Q: What does GGA-PBE give for In4Sb3As (Cm)?
A: The nearest-neighbor distance averaged over all atoms is 2.782 Å, the lattice parameter a is 17.10 Å, the lattice constant b is 4.609 Å, the cell parameter along the c axis is 7.966 Å, the β (conventional cell) is 117.7 ° and the mean interatomic distance between indium and its 4 nearest neighbouring atoms is 2.827 Å.

Task: estimate the GGA-PBEsol result for orthorhombic FeSeS (No. 31).
Answer: nearest-neighbor distance averaged over all atoms 2.244 Å, lattice parameter a 3.444 Å, cell parameter along the c axis 5.512 Å and mean interatomic distance between selenium and its 4 nearest neighbouring atoms 2.340 Å

Task: estimate the GGA-PBEsol result for trigonal LiMg (No. 164) (4 + 4 superlattice) (remark: doubtful).
Answer: nearest-neighbor distance averaged over all atoms 3.071 Å and mean interatomic distance between lithium and its 12 nearest neighbouring atoms 3.101 Å

Q: What does r²SCAN give for orthorhombic NaLiSb2Se4 (No. 25) (1 + 1 superlattice) (remark: doubtful: differences from other cells or methods may come from unequal k-meshes, smearings or other settings)?
A: The nearest-neighbor distance averaged over all atoms is 2.787 Å.

Q: What does GGA-PBEsol give for fcc Rh?
A: The nearest-neighbor distance averaged over all atoms is 2.672 Å, the lattice parameter a is 3.779 Å and the mean interatomic distance between rhodium and its 12 nearest neighbouring atoms is 2.672 Å.
Experimentally, it has a = 3.8 Å (cubic close packed, electrolytically deposited).